Calculated properties

At the DFT-r2SCAN level, B on the N site next to H in an interstitial position (B_N–H_i) in hexagonal boron nitride (at the measured lattice, charge 0, Cs symmetry, local vibrational mode: the only one, mainly a stretch of B-H) (remark: the neighbours' giving way would lower it by roughly 1%) shows an anharmonic fundamental wavenumber (along this mode alone) of 2286 cm-1, an anharmonic first-overtone wavenumber of 4506 cm-1, an anharmonic fundamental wavenumber (with D in place of H) of 1707 cm-1, an anharmonic H/D wavenumber ratio of 1.339 and an anharmonic change of the wavenumber (from the harmonic one) of -2.9 %.